DFT results

LC-ωPBE predicts that HgZn₂Cd₂STe₄ [#1] (P1 chemical order, 67% hetero-pairs) (remark: doubtful: it includes the strain energy of another functional's geometry) has a total energy with respect to the C2-ordered phase of -0.868 meV atom⁻¹.
r²SCAN predicts that intermetallic Ru₆Cu₂IrCo₆ [#8] (-1.6% axial strain in the [001] direction) (remark: not the ground state) has an atomic volume of 12.5 Å3/atom.
MACE-MPA-0 (machine-learned potential) predicts that PbGe3S2Te2 [R-3m] has a ΔE_f of -0.21 eV atom⁻¹.
sX-LDA predicts that HfZrMoTiO₈ [#16] (ε = +1.6% along [010], all other strain components zero) has a largest atomic spin magnetic moment of 1.777 μ_B.
HSEsol gives Ba₂ZnSeO₆ [#225] a calculated E_g of 1.10 eV.
r²SCAN predicts that intermetallic MgHf₂Ni₄Al [#164] has an atomic volume of 14.5 Å3/atom.
r²SCAN predicts that intermetallic Y₃Ni₂Au₃ [#189] has a ΔE_f of -0.72 eV atom⁻¹.
PET-OMat-S (machine-learned potential) gives Sn6BiAs [R3m] an atomic volume of 29.4 Å3/atom.